First-principles data

With HISS, we obtain for interstitial O near the interface of amorphous Al2O3 on amorphous SiO2 (3.4 Å into the amorphous Al2O3 from interface 1, bonded to 1 O + 1 Si at charge +1, bonded to 2 Si at charge -2) (remark: one site in one model; a metastable level in HSE06; the defect moves or rebonds away from this site; its depth differs with its charge; the same calculation in HSE06 missed its lab check) a transition level above valence band of amorphous Al2O3 (0/-1) of 3.49 eV.
With HSE06, we obtain for Hf substituting for Al near the a-HfO2/a-Al2O3 interface (at a depth of 0.4 Å in amorphous Al2O3 from interface 1, 5-fold coordinated by O) (remark: one site in one model; not converged with the cell's size; this method missed its lab check) a transition level above valence band of amorphous Al2O3 (0/-1) of 4.64 eV and a transition level below conduction band of amorphous Al2O3 (0/-1) of 0.80 eV.